Calculations on a Zn atom (bonded to 4 O at 1.89 to 2.11 Å) (the 2nd highest in coupling of 3 such) in InGaZnO₄ (amorphous, quench rate = 270 K/ps) (pristine structure from quench run 8) with HSE06 on r²SCAN geometries (remark: such values missed their lab check; a learned potential made the glass) yield a quadrupole coupling C_Q of ⁶⁷Zn of 27.3 MHz.
With transition-state theory on rev-vdW-DF2//r²SCAN+rVV10, we obtain for the reaction SiMe3(OMe) → C4H11OSi* + H* (by C-H scission; SiMe3(OMe) = methoxytrimethylsilane) on bare Cu(111) (0.88 nm² cell, gas at 10 Pa) (remark: this method missed its lab check on sticking probabilities) a Arrhenius activation energy of the reaction from the adsorbed state (250 °C) of 1.16 eV, a log10 of the rate constant of the reaction from the adsorbed state in s⁻¹ (250 °C) of 1.0, a log10 of the reverse rate constant in s⁻¹ (250 °C) of 6.7 and a log10 of the reaction probability per collision (250 °C) of -12.5.
Calculations on the reaction Si-N + H2S → Si-SH + H-N of one molecule with one Si-N bond in amorphous Si3N4 (at one 1.74 Å bond picked as typical, with the attacked Si bonded to 4 N, and the leaving N to 3 Si at angles of 109° and 130° to the bond) with rev-vdW-DF2 on r²SCAN+rVV10 geometries (remark: not checked against measurements; a learned potential made the glass; other bonds change too) yield an energy of the molecule beside the bond before it reacts (relative to the free gas and the empty glass) of 3.46 eV.
Calculations on P21/c HfO₂ with 6.25% of the cations replaced by Y, charge-balanced by O vacancies at 1.56% site concentration (Hf₃₀Y₂O₆₃ SQS supercell, one configuration, matched to the polar phase's (001) plane at +3% biaxial strain, own lowest-energy orientation) with r²SCAN (remark: not checked against measurements) yield a calculated band gap (counting any defect levels) of 4.1 eV.